Formula	Symmetry	Functional	Result
OSc₂Se₂	No. 72	r²SCAN	elastic constant (C44) 26.9 GPa; elastic constant (C55) 51.3 GPa; elastic constant (C66) 38.5 GPa
Cu₃O₁₄P₄Zn	No. 14	r²SCAN	elastic constant (C44) 48.6 GPa; elastic constant (C55) 59.2 GPa; elastic constant (C66) 35.4 GPa; elastic constant (C15) -35.9 GPa; elastic constant (C25) -4.5 GPa; elastic constant (C35) -28.1 GPa
barium aluminum selenide (BaAl₂Se₄)	No. 125	r²SCAN+rVV10	elastic constant (C11) 53.0 GPa; elastic constant (C12) 18.5 GPa; elastic constant (C13) 18.5 GPa; elastic constant (C33) 90.3 GPa; elastic constant (C44) 19.2 GPa; elastic constant (C66) 15.1 GPa
CoGa₂GeO₆	No. 15	r²SCAN+U	elastic constant (C44) 91.3 GPa; elastic constant (C55) 76.1 GPa; elastic constant (C66) 52.2 GPa; elastic constant (C15) 6.9 GPa; elastic constant (C25) 28.5 GPa; elastic constant (C35) -18.9 GPa